DFT results

r2SCAN+U gives monoclinic K3Ni2AsO6 (C2/m) a formation energy of -1.52 eV per atom.
r²SCAN gives orthorhombic Gd3Ru (Pnma) a formation energy of -0.23 eV per atom.